Computed values

1. magnesium metavanadate [#12]: DFT-HSE06 (remark: doubtful: this method may have relaxed the cell to another structure than the given one) calculated band gap 4.19 eV
2. ScRuZn2 [I4/mmm]: DFT-PBEsol calculated band gap 0.00 eV
3. Zr2As2O [C2/m]: AM05 calculated band gap 0.00 eV
4. CsK3H4 [#139], at 3 GPa: DFT-HSE06 calculated band gap 3.32 eV